Calculated properties

Formula; Space group; Case; Theory; Result
WTeSe; Pnnm; -; the study of doping limits (r²SCAN+rVV10, against HSE06's band edges); depth of the n-type pinning level below the bottom of the conduction band -0.84 eV
Sr3BSbN2; Pnma; -; r²SCAN+rVV10; calculated band gap 1.9 eV
B2TeF6; C2; -; r²SCAN+rVV10; compression modulus 11 GPa
LaTa3O9; Pmma; -; r²SCAN; "self-trapping energy for holes 0.88 eV; self-trapped hole level depth 2.06 eV"
HfAg3LiTe4; P-43m; -; r²SCAN+rVV10; "mass density 6.33 g/cm3; energy above the convex hull of competing phases 33 meV/atom; cohesive energy 3.61 eV per atom"
MnP-type IrSi; Pnma; -; r²SCAN; "root mean square Fermi velocity 4.96 10⁵ m/s; ħω_p,a 1.84 eV; plasma frequency along the b axis 5.66 eV; c-axis plasma frequency 2.95 eV"
Re10Ta5TiN24; P-1; -; r²SCAN; calculated band gap 0.0 eV
CeTe3O8; Ia-3; -; r²SCAN; volume 17 Å^3/atom
Mo4V2N7; P6_3/mcm; -; r²SCAN; net magnetic moment μ 0.0 μB per atom
CsHf11Bi3; P-3m1; -; r²SCAN+rVV10; ΔH_f -0.1 eV per atom
ReSc4Y7N12; P3m1; -; a learned potential, on a structure that the potential relaxed and DFT didn't; "volume of the MLFF-optimized structure without DFT optimization 12.85 Å^3/atom; MLFF formation energy E_form of the MLFF-optimised structure without DFT re-optimisation -1.735 eV per atom; MLIP energy above competing phases (MLIP-relaxed structure, no DFT relaxation) 103 meV/atom"
K2ZrO2(O2); P-1; no spin; r²SCAN; "modulus of rigidity 17.3 GPa; elastic modulus 45.3 GPa"